Computed values

r2SCAN+SOC predicts that AlPbY₄Zn₄ (P4/m, tetragonal) (remark: doubtful: it includes the strain energy of another functional's geometry) has a mixing enthalpy with respect to P4/mbm Y₂Zn₂Pb and P4/mbm Y₂Zn₂Al of -15.82 meV/atom.